Crystal & Symmetry & Case & Functional & Mean distance from Zr to its 3 nearest neighbours [Å] & Mean distance from Ti to its 3 nearest neighbours [Å] \\
\hline
monoclinic Hf$_2$ZrTiN$_2$ & Pm & (1,1) superlattice & r²SCAN & 2.289 & 2.131 \\